First-principles data

Crystal & Space group & Theory & Work function Φ [eV] \\
\hline
BaOs₂Si₂ (001) surface & Pnma & r²SCAN & 3.0 \\